NbV2C in No. 63; r2SCAN; cell volume per atom 11.8 Å^3/atom
CsSnF2Br in No. 8, (010)-oriented surface, 3.6 Å thick layer; BEEF-vdW (remark: doubtful: it includes the strain energy of another functional's geometry); γ_surf 0.16 J m-2
orthorhombic perovskite ZnGeO3, Ru on the Ge site (RuGe), site fraction 1/8; PBEsol; substitution energy E_sub 2.75 eV
In4Al2N5As in No. 8, Ga on the Al site (GaAl) (4-fold site), site fraction 1/6; HSE06; density of states N(E) averaged over approximately E_F ± 0.4 eV 0.050 states/eV per atom
CoPt2Ni, (100) thin film, film thickness ca. 9 Å, Miller indices {110} in the underlying tetragonal lattice, Pd substitution at the outermost Pt positions; r2SCAN; magnetization M 0.97 μ_B/atom
TiSn2TaS8 in No. 10, free-standing 2D crystal, number of layers: 3; HSE06+D3(BJ) (remark: doubtful); workfunction 5.73 eV
Co2PtAl3 in P4/mmm, (101) surface, 10.7 Å film; r2SCAN; workfunction 3.89 eV
Zr2AlC in No. 166, neutral Zr vacancy (VZr), supercell size: 28 atoms; HISS; density of states N(E) averaged over approximately E_F ± 0.4 eV 0.357 states/eV per atom
Ga3Al2N2P3 in Cm, (010) surface, 5.3 Å film; r2SCAN; γ_surf 1.06 J m-2
Nb5Ru6Pd in No. 71, (001)-oriented surface, 6.4 Å thick layer; PBEsol; γ_surf 2.81 J m-2
Zr2VSe6 in R-3; BEEF-vdW; density of states N(E) averaged over approximately E_F ± 0.2 eV 0.563 states/eV per atom; DOS spin polarization near E_F 80.61 %; largest on-site spin moment 1.333 Bohr magnetons
Ca2Pt4Zn3Ga in No. 115, neutral Ga on the Pt site (GaPt) (site 1 of 3), 30-atom supercell, referenced to the pure elements; rev-vdW-DF2 (remark: doubtful: it includes the strain energy of another functional's geometry); defect formation energy 0.96 eV